1. Y2Pt12Si7 (P-3, #147): DFT (r2SCAN) product of resistivity and electron mean free path along the least favourable axis 53.4 ×10⁻¹⁶ Ω m²
2. Zr2NbSn (P4/mmm, #123): DFT (r2SCAN) product of resistivity and electron mean free path along the least favourable axis 17.1 ×10⁻¹⁶ Ω m²
3. ordered Hf0.8Ti0.2Zn (P4/mmm, #123): DFT (r2SCAN) product of resistivity and electron mean free path along the least favourable axis 40.9 ×10⁻¹⁶ Ω m²
4. LaAuN (P4/nmm, #129): DFT (r2SCAN) product of resistivity and electron mean free path along the least favourable axis 26.3 ×10⁻¹⁶ Ω m²
5. Ba2Pt4GaGe3 (P-4m2, #115): DFT (r2SCAN) product of resistivity and electron mean free path along the least favourable axis 33.1 ×10⁻¹⁶ Ω m²
6. SrPd4In8 (I4/mmm, #139): DFT (r2SCAN) product of resistivity and electron mean free path along the least favourable axis 21.1 ×10⁻¹⁶ Ω m²
7. Yb2Sn (P63/mmc, #194): DFT (r2SCAN) product of resistivity and electron mean free path along the least favourable axis 61.1 ×10⁻¹⁶ Ω m²
8. Sr5Ga2Sb (I4/mcm, #140): DFT (r2SCAN) product of resistivity and electron mean free path along the least favourable axis 85.6 ×10⁻¹⁶ Ω m², spin polarisation of the current 8 %
9. LaMgPt2Ge2 (P-3m1): DFT (r2SCAN) product of resistivity and electron mean free path along the least favourable axis 21.2 ×10⁻¹⁶ Ω m²
10. Ni8PtP2 (Cm): DFT (r2SCAN) product of resistivity and electron mean free path along the least favourable axis 22.9 ×10⁻¹⁶ Ω m²
11. Ni5Zn2 (Cccm, #66): DFT (r2SCAN) product of resistivity and electron mean free path along the least favourable axis 15.0 ×10⁻¹⁶ Ω m², spin polarisation of the current 48 %
12. Co2Ni2Ir (C2/m, #12): DFT (r2SCAN) product of resistivity and electron mean free path along the least favourable axis 10.2 ×10⁻¹⁶ Ω m², spin polarisation of the current 29 %